First-principles data

compound	space group	case	functional	remark	substitution energy E_sub [eV]
monoclinic ordered MgSn₀.₅Si₀.₅N₂	C2	Al-for-Sn substitution, site fraction 1/4	PBEsol+D3(BJ)	doubtful: it includes the strain energy of another functional's geometry	-1.05
L10 CuNi	P4/mmm	Al-for-Ni substitution, site fraction 1/16	PBEsol	-	-1.64
rutile SnO₂	P4₂/mnm	Cl-for-O substitution, site fraction 1/16	LDA	doubtful: it includes the strain energy of another functional's geometry	3.66
CuOsO3	R-3c	Au substituting for Cu, 1 in 8	PET-OMAD-S (machine-learned potential)	-	2.56